formula, theory, remark, "adsorption energy from the free atom, once it has entered or rearranged the surface [eV]"
one Ge adatom on Si(111):F (one F on each surface Si), r²SCAN+rVV10, "not checked against measurements; a lower site may have been missed; an idealized termination; one such structure, met by chance", -2.109
a single Hf adatom at an A step (with a square microfacet) of Al(111), r²SCAN+rVV10, "this method missed its lab check on metal adatoms; one such structure, met by chance", -6.716
single Ag atom adsorbed at the B step edge (triangular microfacet) of Mg(0001), r²SCAN+rVV10, "this method missed its lab check on metal adatoms; one such structure, met by chance", -3.117
Ti adatom on bare InP(110), r²SCAN+rVV10, "this method missed its lab check on metal adatoms; one such structure, met by chance", -4.320
a single Co adatom on Ti(0001) under 1.5% of biaxial tension, DFT-PBEsol, "the same calculation in r2SCAN+rVV10 missed its lab check on metal adatoms; functionals disagree on its spin; one such structure, met by chance", -6.200